formula	case	method	remark	result
bare W(110)	ordered monolayer of the phosphonic acid C6H7O3P (R-PO(OH)2 → RPO3H* + ½ H2, R = phenyl), 4.04 molecules per nm², 2 per cell	rev-vdW-DF2	a ring has leant over, and binds through its carbons; a proton has passed between the heads, so the equation gives their average form	average number of molecule–surface bonds 6.5 per molecule; average C(molecule)–W(surface) bond distance 2.43 Å
clean rutile TiO2(110) slab	ordered monolayer of the carboxylic acid C13H10O2 (R-COOH → RCOO* + H*, R = biphenyl-4-yl, H* on a surface anion), coverage 3.49 molecules nm⁻², 2 per surface cell	rev-vdW-DF2	sensitive to the slab's thickness	average number of molecule–surface bonds 1.5 per molecule; average O(molecule)–Ti(surface) bond distance 2.03 Å